Simulation summary

Compound, Symmetry, System, Method, Static dielectric constant used in AMSET, Effective polar optical phonon energy [meV]
Cu2MgSnS4, Pmn21, "temperature: 300, bands: hse06, carriers: holes, doping: 19", phonons at Γ and the response to a field (r2SCAN), 9.7, 38